LiBaIrF₆ (P3̄1c, no. 163) / r2SCAN meta-GGA / magnetic moment 0.00 Bohr magnetons per atom
Si₂OS₃ (P2/c, no. 13) / r2SCAN+rVV10 / magnetic moment 0.00 Bohr magnetons per atom
GaAl₂C (P6₃/mmc, no. 194) / r2SCAN meta-GGA / magnetic moment 0.00 Bohr magnetons per atom
lead zirconate (PbZrO₃) (R3c, no. 161) / r2SCAN+rVV10 / magnetic moment 0.00 Bohr magnetons per atom
ThSc3Ru4 (R-3m) / r2SCAN meta-GGA / magnetic moment 0.00 Bohr magnetons per atom
Tl₂Hg₂ZnS₄ (Ibam, no. 72) / r2SCAN+rVV10 / magnetic moment 0.00 Bohr magnetons per atom
β-vanadium pentoxide (P2₁/m, no. 11) / r2SCAN+rVV10 / magnetic moment 0.00 Bohr magnetons per atom
K₁₂WO₆ (P3̄, no. 147) / r2SCAN meta-GGA / magnetic moment 0.00 Bohr magnetons per atom
Hg₂Ge₂O₇ (Fd3̄m, no. 227) / r2SCAN+rVV10 / magnetic moment 0.18 Bohr magnetons per atom
nickel phosphorus triselenide (NiPSe₃) (C2/m, no. 12) / r2SCAN+rVV10 / magnetic moment 0.00 Bohr magnetons per atom
TiV2B4 (Immm) / r2SCAN meta-GGA / magnetic moment 0.00 Bohr magnetons per atom
LiBa₂InTe₃ (P6₃mc, no. 186) / r2SCAN+rVV10 / magnetic moment 0.00 Bohr magnetons per atom
ZnAl₂GeSb₄ (I4̄2m, no. 121) / r2SCAN meta-GGA / magnetic moment 0.00 Bohr magnetons per atom
Cd₂Te₃I₂Br₂ (P3̄m1, no. 164) / r2SCAN+rVV10 / magnetic moment 0.00 Bohr magnetons per atom
Mo₄N₂H (P3̄m1, no. 164) / r2SCAN meta-GGA / magnetic moment 0.00 Bohr magnetons per atom
KAu₁₁Ga₂₀ (P4/mmm, no. 123) / r2SCAN+rVV10 / magnetic moment 0.00 Bohr magnetons per atom
Hf₆C₃N₄ (R3, no. 146) / r2SCAN meta-GGA / magnetic moment 0.00 Bohr magnetons per atom
LiMg₄V₃O₁₂ (I4̄2d, no. 122) / HSE06 hybrid DFT / magnetic moment 0.00 Bohr magnetons per atom
SrTi₃O₇ (P2₁/m, no. 11) / HSE06 hybrid DFT / magnetic moment 0.00 Bohr magnetons per atom
TlPb (P6₃/mmc, no. 194) / DFT-LDA / magnetic moment 0.00 Bohr magnetons per atom
zinc silicate phase II / r2SCAN meta-GGA / magnetic moment 0.00 Bohr magnetons per atom
NaCaGaNF (P4/nmm, no. 129) / r2SCAN meta-GGA / magnetic moment 0.00 Bohr magnetons per atom
LaBiAl₂S₆ (Pmn2₁, no. 31) / r2SCAN meta-GGA / magnetic moment 0.00 Bohr magnetons per atom
Nb₂RuS₆ (Cm, no. 8) / r2SCAN meta-GGA / magnetic moment 0.00 Bohr magnetons per atom